DFT results

| Crystal | Symmetry | Case | Method | Remark | Result | observed |
|---|---|---|---|---|---|---|
| (010)-oriented orthorhombic InAu₃Y₃Mg₂ surface | Amm2, orthorhombic | 13.0 Å thick film | TASK | - | calculated VBM–CBM gap 0.00 eV | - |
| orthorhombic InZn₂PN₄ | Pmn2₁, orthorhombic | Hg_Zn defect, 1/8 substitution | DSH | - | calculated widest band gap in the vicinity of the Fermi level 2.861 eV; calculated energy separation between the highest filled and lowest empty states 2.861 eV | - |
| cubic Al₄RhPt₃ | Im3̄m, cubic | - | HSE06 | doubtful: it includes the strain energy of another functional's geometry | formation energy -1.14 eV per atom | - |
| trigonal CdGeTeO₆ | P312, trigonal | N_O defect, 1/18 substitution | r²SCAN | - | lattice parameter along the a axis 5.064 Å; unit cell dimension c 4.880 Å; average distance from the dopant site to its 2 nearest neighbors 1.988 Å; relative variation of the volume per atom 0.752 % | - |
| cubic CoRuZrSc | F4̄3m, cubic | - | PBEsol+DMFT | - | calculated VBM–CBM gap 0.00 eV | - |
| cubic Ti₂ZrH₄ | Fd3̄m, cubic | Sn_Ti defect, 1/16 substitution | r²SCAN | - | calculated energy separation between the highest filled and lowest empty states 0.000 eV | - |
| tetragonal AlCo₂RuC | P4/mmm, tetragonal | - | r²SCAN | - | density of states N(E) averaged over approximately E_F ± 0.4 eV 0.413 states/eV per atom; spin polarisation of the electronic states near the Fermi level -14.81 %; largest on-site spin moment 0.889 μ_B | - |
| (100)-oriented monoclinic BiAuBaSe₃ surface | P2₁/m, monoclinic | 8.4 Å thick film | vdW-DF-cx | - | work function 4.49 eV | - |
| orthorhombic NiCo₅B₂ | Pmn2₁, orthorhombic | C_B defect (site 2 of 2), 1/8 substitution | PBEsol | - | energy of substitution 1.18 eV | - |
| Co5PtNi2 | Cm | - | HSE06 | - | total magnetic moment per atom 1.49 μB/atom | - |
| trigonal Sn₃Au₃CuIn₂ | P3m1, trigonal | Zn_In defect (4-fold site), 1/8 substitution | vdW-DF-C09 | - | density of states N(E) averaged over approximately E_F ± 0.4 eV 0.355 states/eV per atom | - |
| tetragonal ordered Sr₄As₀.₅P₂.₅ | I4̄, tetragonal | neutral Vac_Sr defect (site 2 of 2), 28-atom cell, chemical potentials of the pure elements | PET-MAD-S 1.6 (machine-learned potential) | - | formation enthalpy 4.41 eV | - |
| orthorhombic ZnGeSbP | I2₁2₁2₁, orthorhombic | - | PBEsol | - | Voigt–Reuss–Hill shear modulus 35.16 GPa; Young's modulus (Voigt–Reuss–Hill average) 89.17 GPa; highest Gamma-point phonon wavenumber of the calculated cell 327.9 cm⁻¹; mixing energy relative to ZnGeP₂ and ZnGeSb₂ in the I4̄2d structure 61.99 meV per atom; isotropic Poisson ratio (VRH) 0.268; isotropic aggregate V_P 4.659 km/s | - |
| cubic AlCuRh₂ | Fm3̄m, cubic | Pt_Cu defect, 1/8 substitution | HSE06 | - | density of states N(E) averaged over approximately E_F ± 0.4 eV 0.551 states/eV per atom | - |
| (110)-oriented orthorhombic Zn₃S₂Se surface | Cmc2₁, orthorhombic | 3.8 Å thick film | HSE06 | - | electron affinity (EA) 2.78 eV | - |
| BaAl2O4 | P6322 | As substituting for O (5-fold site), 12.5% As | r²SCAN0 | - | calculated energy separation between the highest filled and lowest empty states 2.319 eV; net spin magnetic moment per cell 1 μ_B; largest on-site spin moment 0.467 μ_B | - |
| cubic ZnNi₄U | F4̄3m, cubic | Li_Zn defect, 1/4 substitution | PBEsol | - | energy of substitution 0.51 eV | - |
| Cd3Sn3WO12 | R3 | neutral O interstitial, 38-atom cell, from the pure elements | optB86b-vdW | doubtful: it includes the strain energy of another functional's geometry | formation enthalpy 1.17 eV | - |
| Mg14MnGa | P-6m2 | neutral Mg vacancy (next to 10 Mg and 2 Mn), 48-atom cell | r²SCAN | - | average outward breathing displacement of the defect's nearest neighbours -0.031 Å; largest displacement of a host atom 0.085 Å | - |
| (100)-oriented tetragonal InPt₂Mg surface | I4/mmm, tetragonal | 10.4 Å thick film | HISS | doubtful: it includes the strain energy of another functional's geometry | γ_surf 1.33 J m⁻² | - |
| tetragonal Al₂RhFe | P4/mmm, tetragonal | - | MACE-MPA-0 (machine-learned potential) | - | elastic tensor component C44 131.3 GPa; isotropic Poisson ratio (VRH) 0.248; isotropic aggregate V_P 7.076 km/s; v_t (polycrystal) 4.096 km/s; Debye temperature derived from elastic moduli 582.2 K | - |
| orthorhombic In₆Zr₅Hf | Immm, orthorhombic | - | r²SCAN | - | density of states N(E) averaged over approximately E_F ± 0.4 eV 0.599 states/eV per atom | - |
| (110)-oriented monoclinic NaPSe₃ surface | C2/m, monoclinic | 12.0 Å thick film | PBEsol | - | γ_surf 0.12 J m⁻² | - |
| (112̄0)-oriented hexagonal PbTe surface | P6₃/mmc, hexagonal | 13.5 Å thick film | optB88-vdW | - | electron affinity (EA) 4.12 eV | PbTe (Fm-3m): electron affinity = 4.6 eV |